Calculated properties

| Formula | Case | Theory | Shift in Ge 3d5/2 core ionisation energy relative to germanium attached to 4 H in GeH<sub>4</sub> gas [eV] |
|---|---|---|---|
| gaseous germanium tetrachloride (GeCl4) | Ge atom (bonded to 4 Cl), isolated molecule | all-electron r2SCAN ΔSCF on r2SCAN+rVV10 geometries | 2.58 |